r²SCAN gives N on Si's site at the perfect screw dislocation in silicon carbide (F-43m) (Burgers vector 1/2⟨110⟩, line along ⟨110⟩, core structure: glide set, reconstructed with a double period, one defect per 12.3 Å of line) a distance from N to its nearest atom (in the bulk, charge +1) of 1.68 Å and a Löwdin charge of N (in the bulk, charge +1) of 0.04 e.

r²SCAN ΔSCF on r²SCAN+rVV10 geometries gives an F atom (bonded to W, and to Al of the surface; one of 2 alike) of intact adsorbed WF6 on bare amorphous Al2O3 (coverage 0.90 per nm²) (remark: not checked against measurements; one small patch, and a learned potential made the glass; partly dissociated, with a bond stretched by over 18%; at best metastable, as a reacted form is lower) a core-level F 1s binding-energy shift (relative to F bonded to W in gaseous WF6) of -1.08 eV, an initial-state part of the F 1s shift (relative to F bonded to W in gaseous WF6) of -0.76 eV and a final-state (screening) part of the F 1s shift (relative to F bonded to W in gaseous WF6) of -0.32 eV.

optB88-vdW on rev-vdW-DF2 geometries predicts that an ordered monolayer of the carboxylic acid C13H26O2 (R-COOH → RCOO* + ½ H2, R = dodecyl) on clean Ti(0001) (5.39 molecules/nm², 2 per cell) (remark: this kind of calculation missed its lab check; r2SCAN+rVV10's magnetism here may be an artefact; such changes were mostly too negative; noisy by about 0.05 eV; a carboxylate has bent over, and binds through its carbon too; without spin, though the layer may be magnetic) has a change in work function on coating of -1.35 eV.

r²SCAN predicts that an O atom (bonded to 3 In and 1 Zn; 3.09 Å from the defect) at an O vacancy with one H 2.9 Å away (charge -1; as H on metal; the missing O was bonded to 2 In, 1 Ga and 1 Zn; the metals nearest to the vacant site are Ga at 1.4 Å, In at 2.0 Å, In at 2.2 Å, Zn at 2.4 Å and Ga at 3.2 Å) in non-crystalline In–Ga–Zn oxide with [In]:[Ga]:[Zn] = 3:1:1 (remark: such values missed their lab check; a learned potential made the glass; the structure isn't a minimum in HSE06; it may ionize in a larger cell; metals trap two of the electrons, and in HSE06 such forms are almost never as stable as charge +1) has a quadrupole coupling C_Q of ¹⁷O of -2.33 MHz and a field-gradient asymmetry η of 0.66.

DD-PBE0 on HSE06 geometries predicts that the Cd-H pair (Cd_Ga–H_i) in zinc-blende gallium phosphide (F-43m) (charge -1, spin 1/2, about C3v symmetry, nucleus: P with 3 Ga at 2.32 to 2.33 Å and 1 Cd at 2.50 Å, 5.6 Å from the atom with the most spin, mean of 3 alike) (remark: this charge is never the stable one) has a net spin on the atom (in its Voronoi cell) of 0.021 electrons.

HSE06 predicts that the In-Nb pair (In_Hf–Nb_Hf) in monoclinic hafnium oxide (P21/c) (N↑ − N↓ equivalent to 0 μB at q = 0 and 1 μB at q = -1) (remark: such energies were too low in their lab check) has a vertical emission energy if radiative (electron capture at charge 0) of 0.78 eV and a vertical photoionization energy (electron release from charge -1) of 2.63 eV.

HSE06 on r²SCAN+rVV10 geometries gives HfS2 in space group P-3m1 doped to 6.2×10²⁰ cm⁻³ with N on the S sublattice (2.08% of sites) (bulk layered compound, periodic impurities in the neutral charge state, lattice vectors from r2SCAN+rVV10 before doping, SOC off) (remark: this method missed its lab check) an optical effective mass along c (undoped host with as many holes in rigid bands) of 0.386 m_e and an optical effective mass perpendicular to c (undoped host with as many holes in rigid bands) of 1.76 m_e.

DD-RSH-CAM gives Au replacing La in A-type lanthanum oxide a distance from the Au atom to its nearest neighbour, O (charge 0) of 1.96 Å, a displacement of the Au atom from the lattice site (charge 0) of 1.10 Å, a distance from the Au atom to its nearest neighbour, O (charge -2) of 2.01 Å, a displacement of the Au atom from the lattice site (charge -2) of 1.07 Å, a distance from the Au atom to its nearest neighbour, O (charge -4) of 3.01 Å and a displacement of the Au atom from the lattice site (charge -4) of 1.00 Å.

RPBE predicts that Mg diffusion in the Mo bulk (remark: the same calculation in r2SCAN missed its lab check) has a migration barrier of the pair of substitutional Mg and a vacancy on Mo sites of 1.25 eV.

r²SCAN predicts that Ir on Ni's site in Ni3Si (Pm-3m) (remark: not checked against measurements) has a solution energy (against bulk Ir and bulk Ni) of 0.36 eV.

HSE06-D3(BJ)//r²SCAN+rVV10 gives the reaction O-Ni(C5H5)* + H2 → O-NiH* + CpH (co-reactant's ligand exchange; following O-H* + NiCp2 → O-Ni(C5H5)* + CpH; the grafted Ni is bonded to one O of the surface) on hydroxylated (101) surface of α-cristobalite SiO2, 4.9 OH nm⁻², all single silanols (A = 1.63 nm² per surface cell) (remark: not checked against measurements) an adsorption energy before reaction (negative if bound) of -0.10 eV, a reaction energy (from the separated reactants to the separated products) of 1.44 eV, a reaction energy (from the separated reactants to the separated products, at the best site found) of 1.35 eV, a reaction energy (from the separated reactants to the adsorbed products, before desorption) of 0.40 eV and a desorption energy of the gaseous product of 1.05 eV.

LC-ωPBE-D3(BJ)/SMD//B3LYP-D4 gives the cleavage of the Si–Si bond in the Si cluster model SiH2(SiH3)-SiH3 by aqueous F⁻ (4 extra explicit H2O, [etchant] = 1 M, associative alternative to the lowest pathway found) (remark: this method missed its lab check) a Gibbs energy barrier at 25 °C (largest rise from the reactants or any minimum reached first) of 129.2 kJ/mol.

RPBE ΔSCF on r²SCAN+rVV10 geometries gives a surface Ti atom (bonded to H and 5 N; 0.1 Å above the adsorbate-free surface's top heavy atom; one of 2 alike) beside the adsorbed product of the step B2H6 → H* + B2H5* (B2H6 dissociates at its B-H bond) on clean TiN(100) (areal coverage of 0.86 per square nanometer) (remark: its lab check passed, but had no case like this; its calibration, in a metal, may not carry over; the product may have lower forms) a core-level Ti 2p3/2 binding energy (from the Fermi level, calibrated to one measured line) of 454.94 eV.

rev-vdW-DF2 gives SiH2I2 adsorbed on bare Pd(111) (coverage 0.95 per nm², reacted: split into SiH (on Pd), H (on Pd) and 2 × I (on Pd), 1 Si-H and 2 I-Si bonds opened) a shortest bond from adsorbate Si to surface Pd of 2.25 Å.

B3LYP-D4/C-PCM gives the reaction of the OH⁻ anion with Sc(OH)F(H2O)–OSc(OH)2(H2O) (model compound for Sc2O3) that cleaves the Sc–O linkage in water (3 extra explicit H2O, [etchant] = 1 M, hydrolysis pathway) (remark: this method missed its lab check; the metal has fewer neighbors than in many solids, so may react far more easily than its film; the metal may hold too few waters; ωB97M-V's barriers on metals are below measured ones; forms with a further bridge, which can be much lower, were left out) a Gibbs energy rise at 25 °C (between the two points that set ωB97M-V's barrier) of 36.7 kJ/mol.

ωB97M-V without VV10//ωB97X-D3(BJ) predicts that gaseous TeCl(NiPr2) (name: chloro(diisopropylamido)tellurium) (remark: not checked against measurements) has a mean static electronic polarizability of 20.3 Å³.

transition-state theory with Eckart tunneling on PW6B95-D3(BJ)//ωB97X-D3(BJ) gives the protonolysis reaction BCl2CH3(g) + HCl(g) → BCl3(g) + CH4(g) (remark: the same calculation in ωB97M-V missed its lab check on rates) a log10 of the rate constant in cm³ molecule⁻¹ s⁻¹ (100 °C, high-pressure limit) of -31.3, a log10 of the rate constant in cm³ molecule⁻¹ s⁻¹ (200 °C, high-pressure limit) of -27.6, a log10 of the rate constant in cm³ molecule⁻¹ s⁻¹ (300 °C, high-pressure limit) of -25.0 and a log10 of the rate constant in cm³ molecule⁻¹ s⁻¹ (400 °C, high-pressure limit) of -23.2.

DD-RSH-CAM predicts that N replacing Se in ordered ZnSe0.25S0.75 (P-43m) (ordered alloy) has a distance from the N atom to its nearest neighbour, Zn (charge -1) of 1.96 Å and a displacement of the N atom from the lattice site (charge -1) of 0.01 Å.

G0W0@ωB97X-D3(BJ)//ωB97X-D3(BJ) predicts that gaseous GaH2(OSiMe3) (name: dihydrido(trimethylsiloxo)gallium) (remark: not checked against measurements) has a binding energy of occupied level 8 (counted from the highest, with levels of like energy grouped) of 15.0 eV, a binding energy of occupied level 9 (counted from the highest, with levels of like energy grouped) of 16.8 eV, a binding energy of occupied level 10 (counted from the highest, with levels of like energy grouped) of 22.0 eV, a binding energy of occupied level 11 (counted from the highest, with levels of like energy grouped) of 22.8 eV, a binding energy of occupied level 12 (counted from the highest, with levels of like energy grouped) of 26.4 eV and a binding energy of occupied level 13 (counted from the highest, with levels of like energy grouped) of 26.8 eV.

LAK on r²SCAN geometries gives a Ga atom (neighbours O at 1.82, 1.83, 1.85 and 1.85 Å; nearest metal Zn at 2.74 Å; 4.88 Å from the defect) at an O vacancy holding one H (charge 0; as H on metal; the missing O was bonded to 2 Ga and 1 Zn; nearest metals Zn at 1.6 Å, Ga at 1.9 Å, Ga at 2.1 Å, Zn at 3.1 Å and Zn at 3.5 Å) in amorphous gallium-zinc oxide (1:2 Ga:Zn) (remark: not checked against measurements; a learned potential made the glass; the isotropic part lacks core polarization; this form is never the stable one in HSE06) an isotropic ⁶⁹Ga hyperfine coupling of 49.3 MHz, a principal ⁶⁹Ga hyperfine value (smallest in size) of 44.9 MHz, a principal ⁶⁹Ga hyperfine value (middle in size) of 45.3 MHz and a principal ⁶⁹Ga hyperfine value (largest in size) of 57.6 MHz.

binary-encounter-Bethe (BEB) theory on G0W0 levels//ωB97X-D3(BJ) gives gaseous Ge(dmamp) (name: (1-dimethylamino-2-methyl-2-propoxo)germanium) (remark: this method missed its lab check) a peak total electron-impact ionization cross section of 25.7 Å².

optB88-vdW on rev-vdW-DF2 geometries predicts that an ordered monolayer of the carboxylic acid C7HF5O2 (R-COOH → RCOO* + H*, R = pentafluorophenyl, H* on a surface anion) on clean Cu2O(111) surface (3.23 molecules/nm², 2 per cell) (remark: this kind of calculation missed its lab check; such changes were mostly too negative; a non-stoichiometric surface may be more stable; includes a rearrangement of the surface) has a change in work function on coating (the step in the vacuum level, with no band bending) of 0.70 eV.

HISS predicts that the Hf-vacancy pair (Hf_Al–V_N) in w-aluminum nitride (N↑ − N↓ equivalent to 1 μB at q = -1 and 0 μB at q = -2) (remark: such values missed their lab check) has a vertical emission energy if radiative (electron capture at charge -1) of 0.51 eV, a vertical photoionization energy (electron release from charge -2) of 1.89 eV, a vertical emission energy if radiative (hole capture at charge -2) of 4.73 eV and a vertical photoionization energy (hole release from charge -1) of 6.11 eV.

r²SCAN gives the H-H pair (H_i–H_i) in α-quartz germanium dioxide (charge 0, C2 symmetry, local vibrational mode: the 4th highest of 5, mainly a rattling of the whole H2 molecule, in a phonon gap) (remark: its lab check passed, but had no case like this; may lie within the host's longitudinal optical band) a harmonic wavenumber of 633 cm-1.

LAK on r²SCAN geometries gives an O atom (bonded to 1 In and 2 Ga; 2.80 Å from the defect) at interstitial H (charge -1; as a hydroxyl; nearest metals Ga at 2.2 Å, Ga at 2.3 Å, Ga at 2.3 Å, Ga at 2.6 Å and Ga at 2.7 Å) in amorphous indium-gallium oxide (1:5 In:Ga) (remark: such values missed their lab check; a learned potential made the glass; metals trap two of the electrons, and in HSE06 such forms are almost never as stable as charge +1; includes a lasting rearrangement of the glass) a quadrupole coupling C_Q of ¹⁷O of 3.13 MHz.

harmonic transition-state theory on rev-vdW-DF2 gives the hfac (hexafluoroacetylacetonate) H-loss step Rh(hfac)(CO)2* → Rh(CF3C(O)CC(CF3)O)(CO)2* + H* on Rh(111) precovered with 15.9 Zn per nm² (1.57 nm² cell, hfac: hexafluoroacetylacetonate) (remark: this method missed its lab check on clean surfaces' barriers; the barrier may be too high, as the path starts above the reactants' lowest state; may be too fast, as any rise to the separated fragments isn't counted) a log10 of the forward rate constant in s⁻¹ (200 °C) of -11.4, a log10 of the forward rate constant in s⁻¹ (300 °C) of -6.9, a log10 of the forward rate constant in s⁻¹ (400 °C) of -3.7 and a log10 of the reaction probability per collision from the gas (300 °C) of -17.3.

r²SCAN predicts that an In atom (bonded to 6 O; 2.64 Å from the defect) at an O vacancy (charge +2; the missing O was bonded to 2 In, 1 Ga and 1 Zn; nearest metals In at 2.3 Å, In at 2.6 Å, Zn at 2.7 Å, Ga at 2.7 Å and In at 3.4 Å) in non-crystalline In–Ga–Zn oxide with [In]:[Ga]:[Zn] = 2:3:1 (remark: such values missed their lab check, which had only other elements; a learned potential made the glass) has a quadrupole coupling C_Q of ¹¹⁵In of 213 MHz and a field-gradient asymmetry η of 0.26.

r²SCAN gives Sc migration by the vacancy mechanism in RhAl (Pm-3m) (on Al's site, paired with a vacancy of Al) a Bader charge of Sc (at the transition state) of 1.55 e, a magnetic moment of Sc (at the transition state) of 0 μB, a relaxation volume (at the transition state) of 5.1 Å³ and a shortest Sc-Rh distance (at the transition state) of 2.39 Å.

r²SCAN+rVV10 predicts that GaMe3 adsorbed on bare Nb(110) (intact molecule, surface coverage 0.81 nm^-2) (remark: at best metastable, as a reacted form is lower in r2SCAN+rVV10) has a shortest bond from adsorbate Ga to surface Nb of 2.75 Å, a shortest bond from adsorbate C to surface Nb of 2.42 Å, a shortest bond from adsorbate H to surface Nb of 2.14 Å, a largest change in Ga-C bond length on adsorption of 0.181 Å and a largest change in C-H bond length on adsorption of 0.040 Å.

HSE06 predicts that O at an interstitial site in amorphous In-Ga-Zn oxide (In:Ga:Zn = 10:1:1 at. ratio) (at a site where it relaxes in charge state 0 to a peroxide ion, with O–In bonds of 2.17 and 2.21 Å on one O and 2.16 and 2.24 Å on the other) (remark: a learned potential made the glass; not checked against measurements, and a related check on crystals missed; a single hole may be bound too weakly; one site in one model; includes a lasting rearrangement of the glass) has a transition level below conduction band (0/-1) of -0.34 eV and a transition level above valence band (0/-1) of 2.37 eV.

LAK on r²SCAN geometries predicts that an In atom (bonded to 6 O at 2.11 to 2.63 Å) in amorphous indium-zinc oxide (5:1 In:Zn) (pristine, quenched model 5) (remark: such values missed their lab check, which had only other elements; a learned potential made the glass) has a quadrupole coupling C_Q of ¹¹⁵In of 104 MHz.

r²SCAN with semicore states predicts that a Zn atom (bonded to 4 O at 1.96 to 1.99 Å) in amorphous indium-zinc oxide (1:2 In:Zn) (pristine, quenched model 4) (remark: such values missed their lab check; a learned potential made the glass) has a quadrupole coupling C_Q of ⁶⁷Zn of -11.0 MHz.